First-principles data

Task: estimate the r2SCAN meta-GGA result for CaPd2Zn4 (#136).
Answer: atomic volume 17 Å³/atom

Q: What does r2SCAN meta-GGA give for Er3Pt2Ga9 (Immm)?
A: The atomic volume is 18 Å³/atom.

Task: estimate the r2SCAN meta-GGA result for Sc2Mn2GeSiC (#8).
Answer: atomic volume 15 Å³/atom

Q: What does r2SCAN meta-GGA give for MoCrNiRu (#47)?
A: The atomic volume is 13 Å³/atom.